Calculated properties

| formula | case | method | result |
|---|---|---|---|
| stepped (0001) surface of 4H-SiC (bilayer step height), all other surface sites capped by H | reaction SiH2Cl2(g) → SiHCl2* + H* (dissociative adsorption; SiHCl2 goes to the C atom and H to the Si atom) at an atom of a step's edge and a top atom bonded to it (bare C and bare Si), in-plane supercell area 2.62 nm² | r²SCAN+rVV10 | d(Si–C) at the TS (bond formed) 2.79 Å; d(H–Si) at the TS (bond formed) 1.77 Å; R(Si-H) in the transition-state geometry, bond broken 1.58 Å; lower limit of the transition-state imaginary frequency 117 cm⁻¹ |
| α-cristobalite SiO2(101) with a surface fluorine density of 4.9 nm⁻² | etch step (*O)SiF3 + CF2(g) → SiF3-CF2-*O (CF2 inserting into the Si-O back bond; once the site has reacted with 2 HF), A_cell = 1.63 nm² | r²SCAN+rVV10 | Si-C distance at the transition state (a bond that the reaction forms) 1.89 Å; O-C distance at the transition state (a bond that the reaction forms) 1.95 Å; silicon–oxygen separation in the transition state for the bond that breaks 1.87 Å |